DFT results

GGA-PBEsol gives a neutral Al monovacancy (V_{Al}) in ScAg2Al intermetallic (Fm-3m) (32-atom supercell, referenced to the pure elements) a formation energy of 2.41 eV.
GGA-PBEsol predicts that the (100) facet of LiAg3 intermetallic (I4/mmm) (6.0 Å thin film) has a work function of 4.07 eV.